Simulation summary

According to scalar-relativistic r²SCAN, the isolated neutral Ar–Cr diatomic system (lowest state identified, spin-unrestricted SCF) has a ⟨S^2⟩ at 1.1 Å separation of 6.01, a ⟨S^2⟩ at 1.2 Å separation of 6.01, a ⟨S^2⟩ at 1.3 Å separation of 6.02, a ⟨S^2⟩ at 1.4 Å separation of 6.02, a ⟨S^2⟩ at 1.5 Å separation of 6.04 and a ⟨S^2⟩ at 1.6 Å separation of 6.10.
According to scalar-relativistic r²SCAN, the isolated neutral H–Cu diatomic system (lowest state identified, spin-unrestricted SCF) has a ⟨S^2⟩ at 1.2 Å separation of 0.00.
At the scalar-relativistic r²SCAN level, the isolated neutral Co–Hf diatomic system (lowest state identified, spin-unrestricted SCF) shows a ⟨S^2⟩ at 0.3 Å separation of 8.76, a ⟨S^2⟩ at 0.35 Å separation of 8.76, a ⟨S^2⟩ at 0.4 Å separation of 8.77, a ⟨S^2⟩ at 0.45 Å separation of 3.81, a ⟨S^2⟩ at 0.5 Å separation of 3.76 and a ⟨S^2⟩ at 0.6 Å separation of 3.75.
At the scalar-relativistic r²SCAN level, the isolated neutral Be–Br diatomic system (lowest state identified, spin-unrestricted SCF) shows a ⟨S^2⟩ at 0.35 Å separation of 0.76, a ⟨S^2⟩ at 0.4 Å separation of 0.75, a ⟨S^2⟩ at 0.45 Å separation of 0.75, a ⟨S^2⟩ at 0.5 Å separation of 0.75, a ⟨S^2⟩ at 0.6 Å separation of 0.75 and a ⟨S^2⟩ at 0.7 Å separation of 0.76.
At the scalar-relativistic r²SCAN level, the isolated neutral H–Li diatomic system (lowest state identified, spin-unrestricted SCF) shows a ⟨S^2⟩ at 0.25 Å separation of 0.64, a ⟨S^2⟩ at 0.3 Å separation of 0.75, a ⟨S^2⟩ at 0.35 Å separation of 0.80, a ⟨S^2⟩ at 0.4 Å separation of 0.75, a ⟨S^2⟩ at 0.45 Å separation of 0.48 and a ⟨S^2⟩ at 0.5 Å separation of 0.00.
At the scalar-relativistic r²SCAN level, the isolated neutral Te–Hg diatomic system (lowest state identified, spin-unrestricted SCF) shows a ⟨S^2⟩ at 0.4 Å separation of 2.01, a ⟨S^2⟩ at 0.45 Å separation of 2.00, a ⟨S^2⟩ at 0.5 Å separation of 2.01, a ⟨S^2⟩ at 0.6 Å separation of 6.01, a ⟨S^2⟩ at 0.7 Å separation of 1.01 and a ⟨S^2⟩ at 0.8 Å separation of 2.01.
According to scalar-relativistic r²SCAN, an isolated pair of neutral Ni and I atoms (lowest electronic state found, spin-unrestricted) has a ⟨S^2⟩ at 2.2 Å separation of 0.78.
According to scalar-relativistic r²SCAN, the isolated neutral Ti–Bi diatomic system (lowest state identified, spin-unrestricted SCF) has a ⟨S^2⟩ at 2.2 Å separation of 1.25 and a ⟨S^2⟩ at 2.4 Å separation of 1.62.
According to scalar-relativistic r²SCAN, the isolated neutral Li–Mo diatomic system (lowest state identified, spin-unrestricted SCF) has a ⟨S^2⟩ at 0.35 Å separation of 3.75, a ⟨S^2⟩ at 0.4 Å separation of 3.75, a ⟨S^2⟩ at 0.45 Å separation of 3.75, a ⟨S^2⟩ at 0.5 Å separation of 3.75, a ⟨S^2⟩ at 0.6 Å separation of 0.76 and a ⟨S^2⟩ at 0.7 Å separation of 0.76.
At the scalar-relativistic r²SCAN level, the isolated neutral K–Nb diatomic system (lowest state identified, spin-unrestricted SCF) shows a ⟨S^2⟩ at 2 Å separation of 12, a ⟨S^2⟩ at 2.2 Å separation of 12, a ⟨S^2⟩ at 2.4 Å separation of 12 and a ⟨S^2⟩ at 2.6 Å separation of 12.
At the scalar-relativistic r²SCAN level, the isolated neutral Ba–Pt diatomic system (lowest state identified, spin-unrestricted SCF) shows a ⟨S^2⟩ at 0.9 Å separation of 0.00, a ⟨S^2⟩ at 1 Å separation of 0.00, a ⟨S^2⟩ at 1.1 Å separation of 0.00, a ⟨S^2⟩ at 1.2 Å separation of 0.00, a ⟨S^2⟩ at 1.3 Å separation of 0.00 and a ⟨S^2⟩ at 1.4 Å separation of 0.00.
According to scalar-relativistic r²SCAN, the isolated neutral Kr–Pd diatomic system (lowest state identified, spin-unrestricted SCF) has a ⟨S^2⟩ at 0.7 Å separation of 0.17, a ⟨S^2⟩ at 0.8 Å separation of 0.00, a ⟨S^2⟩ at 0.9 Å separation of 0.00, a ⟨S^2⟩ at 1 Å separation of 0.00, a ⟨S^2⟩ at 1.1 Å separation of 0.00 and a ⟨S^2⟩ at 1.2 Å separation of 0.00.